Formula; Space group; Case; Theory; Remark; Result; experiment
LaZn2GeC; Cmcm; +1.6% isotropic strain within the (001) plane; PBEsol; -; "reflectance at 589 nm 48.69 %; refractive index at 589 nm 3.219; extinction coefficient at 589 nm 2.701; refractive index at 193 nm 1.198; extinction coefficient at 193 nm 2.025"; -
Nb4W5Co; P4/mmm; -; PBEsol; -; "reflectance at 589 nm 62.10 %; refractive index at 589 nm 3.064; extinction coefficient at 589 nm 3.977; refractive index at 193 nm 1.134; extinction coefficient at 193 nm 3.101"; -
MgO; P3m1; -; HSE06+BSE; -; "reflectance at 589 nm 7.851 %; refractive index at 589 nm 1.778"; MgO (Fm-3m): refractive index 1.73 (at 589 nm)
CoAu4Cu5; P3m1; -; r2SCAN; -; "reflectance at 589 nm 68.81 %; extinction coefficient at 589 nm 3.693; extinction coefficient at 193 nm 1.458"; -
Y2Zn17; R-3m; +2.4% isotropic strain within the (0001) plane; r2SCAN; -; "reflectance at 589 nm 63.32 %; refractive index at 193 nm 0.437; extinction coefficient at 193 nm 2.108"; -
Ca2RhO4; I4/mmm; -; LAK; -; "reflectance at 589 nm 17.12 %; refractive index at 589 nm 2.329; extinction coefficient at 589 nm 0.398; refractive index at 193 nm 1.653; extinction coefficient at 193 nm 1.307"; -
Ba3In2O6; I4/mmm; -2.4% biaxial strain in (001), no Poisson relaxation; r2SCAN; doubtful; reflectance at 589 nm 14.21 %; -
K2PdSe2; Cmc2_1; cell parameters taken from K2PdS2; r2SCAN; doubtful; "reflectance at 589 nm 30.66 %; extinction coefficient at 589 nm 0.597"; -
CdIn2HfO6; P-6m2; -; r2SCAN; -; "reflectance at 589 nm 11.97 %; refractive index at 589 nm 2.045; extinction coefficient at 589 nm 0.143; refractive index at 193 nm 2.090; extinction coefficient at 193 nm 0.744"; -
Hf4InC2Sb; P-6m2; -; r2SCAN+rVV10; -; "reflectance at 589 nm 50.55 %; refractive index at 589 nm 2.558; extinction coefficient at 589 nm 2.834; refractive index at 193 nm 1.818; extinction coefficient at 193 nm 2.189"; -
Al5NAs2Sb2; Cm; under 1 GPa pressure; MS-B86bl; -; "reflectance at 589 nm 29.67 %; refractive index at 589 nm 3.365; extinction coefficient at 589 nm 0.292; refractive index at 193 nm 1.282; extinction coefficient at 193 nm 2.491"; -
CuAlSe2; R3m; -; r2SCAN; -; "reflectance at 589 nm 25.45 %; refractive index at 589 nm 2.958; extinction coefficient at 589 nm 0.453; refractive index at 193 nm 2.337; extinction coefficient at 193 nm 2.018"; CuAlSe2 (chalcopyrite, I-42d): refractive index 2.6
Hg4Se3S; Cm; -; r2SCAN+D4; doubtful: the cells may differ in a second way, such as a distortion that only some of them made, so their differences needn't come from the stated change; reflectance at 589 nm 30.12 %; -
IrB2; Pmmn; under 10 GPa pressure; PBEsol; -; "reflectance at 589 nm 54.31 %; refractive index at 589 nm 2.215; extinction coefficient at 589 nm 3.009; refractive index at 193 nm 2.383; extinction coefficient at 193 nm 1.766"; -
MgHg5SeTe5; P3m1; -2.25% uniaxial strain along [1-100], other dimensions held; r2SCAN; doubtful: the k-mesh, or the interpolation on it, may be too coarse; "reflectance at 589 nm 36.47 %; refractive index at 589 nm 3.441; extinction coefficient at 589 nm 1.394"; -
In3Ga5As7Sb; Pm; cell parameters taken from In3Ga5P7Sb; r2SCAN; -; "reflectance at 589 nm 35.77 %; refractive index at 589 nm 3.924; refractive index at 193 nm 1.310; extinction coefficient at 193 nm 2.708"; -
LiNbO3-type ZnGeO3; R3c; -; HSE06+BSE; -; "reflectance at 589 nm 12.37 %; refractive index at 589 nm 2.085"; -
simple cubic BaBiO3; -; -; OFR2; -; "reflectance at 589 nm 6.367 %; refractive index at 589 nm 1.647; extinction coefficient at 589 nm 0.173; refractive index at 193 nm 2.282; extinction coefficient at 193 nm 1.275"; -
Ti2PSb; P6_3/mmc; uniaxial strain ∥ [11-20]: -2%; r2SCAN; -; "reflectance at 589 nm 43.02 %; refractive index at 589 nm 3.103; extinction coefficient at 589 nm 2.224; refractive index at 193 nm 1.806; extinction coefficient at 193 nm 2.274"; -
B2 PbTe; -; -; r2SCAN; -; "reflectance at 589 nm 60.36 %; refractive index at 589 nm 5.612; extinction coefficient at 589 nm 3.593; refractive index at 193 nm 0.914; extinction coefficient at 193 nm 2.033"; PbTe (Fm-3m): refractive index 5.73 (extrapolated to infinite wavelength)
Mn3B; Pnma; -; r2SCAN; doubtful: two programs disagree under PBEsol; "reflectance at 589 nm 54.96 %; extinction coefficient at 589 nm 3.214; extinction coefficient at 193 nm 1.864"; -
Mg5Y; P4/mmm; -; PBEsol; -; "reflectance at 589 nm 74.54 %; refractive index at 589 nm 2.197; extinction coefficient at 589 nm 4.928; refractive index at 193 nm 0.319; extinction coefficient at 193 nm 1.405"; -
Mo4GeC2P; P-6m2; -; PBEsol; -; "reflectance at 589 nm 61.92 %; refractive index at 589 nm 2.597; refractive index at 193 nm 2.075; extinction coefficient at 193 nm 2.707"; -
ZnBe2S3; Cc; -; HSE06+BSE; -; "reflectance at 589 nm 18.65 %; refractive index at 589 nm 2.520"; -